Ca2Ag (I4/mmm, tetragonal), Mg replacing Ag, site fraction 1/9 by rMS-RPBEl -> N(E) within ~0.4 eV of E_F 0.822 states/eV per atom
cubic perovskite BaMoO3 (Pm-3m) by HSE06 -> N(E) within ~0.4 eV of E_F 0.318 states/eV per atom
Ir5In2Sn5 (I4mm, tetragonal) by r²SCAN (remark: doubtful: the average over energy may be far from the value at the Fermi level itself, and can even change the other way) -> N(E) within ~0.4 eV of E_F 0.382 states/eV per atom
HfMoCr4 (F-43m, cubic), Na replacing Hf, site fraction 1/4 by HISS -> N(E) within ~0.4 eV of E_F 0.426 states/eV per atom
Ag9Ga2Sn (P4/mmm) by r²SCAN (remark: doubtful) -> N(E) within ~0.4 eV of E_F 0.325 states/eV per atom
YMo2Si2C (P4/mmm, tetragonal) by r2SCAN+D3(BJ)-ATM -> N(E) within ~0.4 eV of E_F 0.489 states/eV per atom
As10Te3 (R-3m, rhombohedral) by rVV10 -> N(E) within ~0.4 eV of E_F 0.166 states/eV per atom
MAX-phase Ti2GaC, Cu replacing Ga, dopant: Cu, 25% by r2SCAN+SOC -> N(E) within ~0.4 eV of E_F 0.476 states/eV per atom
Ti3Ir2NiAl3 (P-62m), Ga substituting for Al, 1 in 9 by HSE06 -> N(E) within ~0.4 eV of E_F 0.153 states/eV per atom
CsCl-type LaIn by PBEsol -> N(E) within ~0.4 eV of E_F 0.756 states/eV per atom
Pt2Si (P31m), Al substituting for Pt (11-fold site), 1 in 18 by r²SCAN -> N(E) within ~0.4 eV of E_F 0.190 states/eV per atom
Co5Pd3 (I4/mmm, tetragonal) by HLE17 -> N(E) within ~0.4 eV of E_F 0.877 states/eV per atom, spin polarization around the Fermi energy -75.73 %, maximum site-projected spin moment 1.883 μ_B
platinum monoboride (R-3m, rhombohedral), Cl replacing B, site fraction 1/14 by optB88-vdW -> N(E) within ~0.4 eV of E_F 0.271 states/eV per atom
FeRhNi6 (P4/mmm, tetragonal), Co replacing Fe, site fraction 1/4 by r²SCAN -> N(E) within ~0.4 eV of E_F 1.007 states/eV per atom, spin polarization around the Fermi energy -68.95 %, cell spin magnetic moment 33.26 μ_B, maximum site-projected spin moment 3.150 μ_B
Ti3Ta4VC4 (P3m1), Hf substituting for Ti (site 1 of 3), 1 in 12 by PBEsol -> N(E) within ~0.4 eV of E_F 0.654 states/eV per atom
Zr2Pd9Cu (P4/mmm, tetragonal), neutral vacant Zr site, supercell of 24 atoms by rMS-RPBEl -> N(E) within ~0.4 eV of E_F 0.886 states/eV per atom